Calculated properties

The band of the C-H stretch of CH bonded to two C and Hf (10 modes per cell) at the reacting site after the step O-H* + HfCp2Cl2 → O-Hf(C5H5)2Cl* + HCl on hydroxylated (101) face of α-cristobalite SiO2 with 4.9 OH nm⁻² present as single silanols (1.6 nm² cell) was studied in PBEsol (remark: the product may have lower forms), where its average interatomic distance in the bonds that stretch equals 1.091 Å.